| formula | symmetry | functional | result |
|---|---|---|---|
| MgAg4Bi2 | C2/m | r²SCAN+rVV10 | calculated density 9.18 g/cm^3; decomposition energy ΔE_d (compound minus competing phases) 28 meV atom⁻¹; cohesive energy 2.84 eV/atom; DOS(E_F) 0.27 per eV per atom |
| LaPd6Si3 | P21/m | r²SCAN | calculated density 8.53 g/cm^3; decomposition energy ΔE_d (compound minus competing phases) 118 meV atom⁻¹; cohesive energy 4.95 eV/atom; DOS(E_F) 0.43 per eV per atom |
| Mg3AgSb3 | P4/nmm | r²SCAN+rVV10 | calculated density 5.16 g/cm^3; decomposition energy ΔE_d (compound minus competing phases) 159 meV atom⁻¹; cohesive energy 2.62 eV/atom; DOS(E_F) 0.28 per eV per atom |
| Mn2SiO6 | Pbcn | r²SCAN+U | calculated density 5.00 g/cm^3; decomposition energy ΔE_d (compound minus competing phases) 87 meV atom⁻¹ |